Calculated properties

Task: estimate the HSE06 on r²SCAN geometries result for crystalline BAs (F-43m) containing 6.25 O_As impurities per hundred As sites (2.3×10²¹ cm⁻³) (periodic neutral dopants on C2v sites, pristine r2SCAN cell, no SOC) (remark: not checked against measurements; the valence band edge is ill-defined).
Answer: shift on doping of the fourth-lowest level into which the valence band edge splits (majority spin) 0.276 eV, spectral weight of the fourth-lowest level into which the valence band edge splits (majority spin) 21 %, shift on doping of the fifth-lowest level into which the valence band edge splits (majority spin) 1.472 eV and spectral weight of the fifth-lowest level into which the valence band edge splits (majority spin) 12 %

Q: What does LAK on r²SCAN geometries give for hexagonal SiC (4H, P6₃mc) with 3.0×10²¹ O atoms/cm³ occupying 6.25% of the Si positions (dopants: neutral and periodic, site: quasi-cubic, neighbors: 4 C, lattice: undoped r2SCAN, site symmetry: m, SOC: off) (remark: not checked against measurements; the structure may be peculiar to so small a cell; another form is close in energy, and other methods may prefer it; the valence band edge is ill-defined)?
A: The shift on doping of the fourth-lowest level into which the valence band edge splits is 0.489 eV and the spectral weight of the fourth-lowest level into which the valence band edge splits is 26 %.